Relaxed structures from a DFT study of Au on Si's site next to Se on Si's site in Si (Fd-3m)

They can include metastable forms and reference structures, such as a clean host or a free molecule. Learned potentials proposed many of the starting structures, and made any amorphous part.

A periodic cell (AuSeSi254, charge -1), relaxed in r2SCAN:
256
Lattice="-10.8885 10.8885 10.8885 10.8885 -10.8885 10.8885 10.8885 10.8885 -10.8885" pbc="T T T"
Si 10.898 8.176 -8.168
Si 8.166 10.886 -8.166
Si 9.544 6.823 -6.806
Si 6.806 9.525 -6.804
Si 5.448 5.442 -5.439
Si 10.89 5.448 -5.443
Si 8.173 8.168 -5.438
Si 8.162 13.611 -5.446
Si 4.075 4.1 -4.066
Si 9.53 4.086 -4.08
Si 6.806 6.808 -4.082
Si 12.249 6.809 -4.083
Si 4.082 9.524 -4.084
Si 9.529 9.533 -4.075
Si 6.787 12.249 -4.1
Si 5.448 2.727 -2.724
Si 10.89 2.723 -2.718
Si 8.168 5.448 -2.718
Si 13.605 5.428 -2.738
Si 2.727 5.46 -2.706
Si 5.446 8.169 -2.718
Si 10.898 8.168 -2.709
Si 2.724 10.889 -2.723
Si 8.142 10.895 -2.742
Si 5.442 13.617 -2.729
Si 2.715 16.312 -2.698
Si 6.806 4.084 -1.359
Si 12.249 4.083 -1.357
Si 17.701 4.073 -1.369
Si 9.526 6.813 -1.353
Si 14.992 6.773 -1.393
Si 1.364 9.527 -1.361
Si 6.807 9.529 -1.36
Si 9.498 12.245 -1.39
Si 4.085 12.251 -1.362
Si 9.544 1.36 -1.343
Si 4.082 6.816 -1.35
Si 1.361 14.955 -1.343
Si 13.585 8.097 -0.069
Si 5.443 0.004 -0.005
Si 10.898 -0.002 0.01
Si 16.323 -0.004 0.009
Si 2.723 2.722 -0.005
Si 8.173 2.728 0.002
Si 13.61 2.718 0
Si 19.06 2.715 -0.002
Si 0.007 5.439 -0.002
Si 5.446 5.449 0.003
Si 16.336 5.424 -0.004
Si 10.898 5.457 0.002
Si 2.725 8.175 0.009
Si 8.175 8.18 0.014
Si 0.004 10.888 0
Si 5.449 10.892 0.001
Si 2.723 13.601 0.01
Si 2.718 19.056 -0.005
Si 4.077 -1.356 1.357
Si 14.966 -1.365 1.367
Si 1.361 1.361 1.356
Si 6.806 1.363 1.359
Si 12.252 1.36 1.368
Si 17.694 1.358 1.361
Si -1.353 4.074 1.358
Si 4.082 4.082 1.358
Si 9.529 4.091 1.367
Si 14.97 4.076 1.363
Si 1.364 6.805 1.361
Si 6.807 6.806 1.362
Si 12.238 6.82 1.402
Si -1.354 9.529 1.363
Si 4.087 9.533 1.367
Si 9.548 9.534 1.368
Si 1.362 12.246 1.368
Si 6.813 12.25 1.362
Si 4.085 14.971 1.362
Si 1.359 17.692 1.359
Si 5.435 -2.713 2.719
Si 16.331 -2.727 2.726
Si 2.719 0.003 2.719
Si 8.166 0 2.72
Si 13.607 -0.003 2.725
Si 0.004 2.717 2.723
Si 5.434 2.712 2.721
Si 10.888 2.724 2.724
Si 16.333 2.718 2.722
Si -2.706 5.428 2.728
Si 2.724 5.443 2.723
Si 8.142 5.424 2.729
Si 13.609 5.436 2.723
Si 0.004 8.166 2.722
Si 5.449 8.167 2.726
Si -2.715 10.889 2.723
Si 2.725 10.891 2.725
Si 8.178 10.891 2.725
Si -0.002 13.61 2.724
Si 5.449 13.61 2.721
Si 2.721 16.332 2.72
Si -2.703 16.357 2.729
Si 10.862 8.161 2.774
Si 1.364 -1.354 4.082
Si 6.805 -1.362 4.08
Si 12.249 -1.367 4.083
Si -1.363 1.361 4.083
Si 4.076 1.358 4.082
Si 9.525 1.361 4.083
Si 14.964 1.36 4.08
Si 1.36 4.085 4.083
Si 6.787 4.066 4.083
Si 12.241 4.084 4.091
Si 17.689 4.083 4.083
Si -1.361 6.809 4.083
Si 4.085 6.804 4.085
Si 9.498 6.776 4.079
Si 14.93 6.82 4.094
Si 1.362 9.534 4.08
Si 6.813 9.528 4.084
Si 12.217 9.481 4.115
Si 4.088 12.249 4.083
Si -1.363 12.257 4.091
Si -4.055 15 4.079
Si 1.361 14.973 4.083
Si 2.722 -2.723 5.44
Si 8.171 -2.724 5.437
Si 13.612 -2.728 5.444
Si 0 0.001 5.446
Si 5.444 0 5.44
Si 10.893 0.001 5.44
Si 16.322 -0.002 5.435
Si 2.72 2.722 5.446
Si 8.162 2.72 5.445
Si 13.609 2.724 5.444
Si -0.001 5.448 5.443
Si -2.736 8.168 5.434
Si 2.723 8.176 5.435
Si 8.168 8.162 5.449
Si -0.002 10.89 5.444
Si 5.449 10.887 5.444
Si 2.721 13.606 5.44
Si 5.446 16.327 5.437
Si 5.442 5.437 5.45
Si 10.88 5.446 5.452
Si 13.559 8.161 5.47
Si -5.439 10.94 5.47
Si 10.881 10.851 5.451
Si -2.724 13.618 5.452
Si 6.813 -4.091 6.796
Si 12.25 -4.091 6.802
Si 4.081 -1.36 6.798
Si 9.536 -1.365 6.797
Si 1.353 1.369 6.807
Si 6.801 1.361 6.805
Si 12.249 1.361 6.807
Si -1.364 4.086 6.802
Si 4.077 4.081 6.814
Si 9.524 4.08 6.808
Si 14.965 4.091 6.803
Si -4.091 6.813 6.806
Si 1.361 6.823 6.789
Si 6.802 6.804 6.807
Si 12.254 6.776 6.834
Si -1.37 9.533 6.803
Si 4.085 9.528 6.805
Si 9.51 9.535 6.822
Si -4.055 12.245 6.834
Si 1.361 12.25 6.807
Si 6.812 12.248 6.802
Si 4.086 14.963 6.797
Si 5.448 -2.726 8.147
Si 2.715 5.468 8.146
Si 8.174 -5.452 8.159
Si 10.895 -2.724 8.161
Si 2.721 0.001 8.159
Si 8.182 0.005 8.15
Si -0.008 2.73 8.168
Si 5.442 2.712 8.18
Si 10.887 2.72 8.17
Si -2.727 5.448 8.164
Si 8.162 5.441 8.17
Si -5.458 8.18 8.157
Si -0.007 8.168 8.159
Si 5.441 8.164 8.171
Si 10.883 8.162 8.165
Si -2.703 10.895 8.191
Si 2.721 10.886 8.166
Si 8.15 10.882 8.182
Si 5.446 13.603 8.161
Si 12.25 -6.809 9.52
Si 9.537 -4.091 9.52
Si 6.837 -1.382 9.495
Si 1.349 -1.32 9.543
Si 4.042 1.372 9.543
Si 9.527 1.361 9.532
Si -4.086 4.084 9.527
Si 1.365 4.112 9.498
Si 6.797 4.084 9.535
Si -6.807 6.806 9.525
Si -1.363 6.808 9.527
Si 4.081 6.803 9.529
Si 9.526 6.804 9.53
Si -4.085 9.528 9.525
Si 1.359 9.525 9.526
Si 6.793 9.528 9.539
Si -6.806 12.25 9.519
Si 4.083 12.246 9.527
Si 5.513 0.025 10.82
Si 8.186 -2.726 10.885
Si -0.026 0.051 10.883
Si -2.721 2.727 10.885
Si 2.67 2.748 10.883
Si 8.153 2.712 10.89
Si -5.447 5.449 10.886
Si -0.006 5.442 10.885
Si 5.43 5.435 10.902
Si 10.882 5.437 10.891
Si -2.727 8.169 10.886
Si 2.718 8.161 10.89
Si 8.161 8.164 10.891
Si 6.837 -4.116 12.229
Se 4.134 -1.412 12.199
Si 1.329 1.393 12.204
Si 9.528 9.528 12.247
Si 6.789 1.372 12.291
Si -1.378 4.1 12.257
Si 4.076 4.062 12.257
Si 9.519 4.081 12.255
Si -4.095 6.816 12.25
Si 1.36 6.797 12.25
Si 6.804 6.803 12.251
Si -1.361 9.524 12.25
Si 5.513 -2.791 13.635
Si -0.007 2.729 13.573
Si 2.719 5.432 13.613
Si -2.738 5.46 13.605
Si 0 8.161 13.609
Si 5.449 2.748 13.662
Au 2.546 0.175 13.786
Si 6.789 -1.32 14.983
Si -1.333 1.355 14.966
Si 4.129 1.393 15.004
Si -4.076 4.08 14.97
Si 1.366 4.055 14.966
Si -6.805 6.805 14.969
Si -1.358 6.798 14.97
Si 4.082 6.797 14.972
Si 5.442 -5.431 16.323
Si -2.709 2.71 16.321
Si 2.759 2.729 16.34
Si 0.011 5.43 16.321
Si 4.076 -1.354 17.673
Si 1.366 1.355 17.666
Si -1.353 4.075 17.686
Si 2.719 0.003 19.043
Si 0.011 2.71 19.041
Si 1.36 -1.361 20.408
Si -1.358 1.36 20.409
Si 0 -0.002 21.772
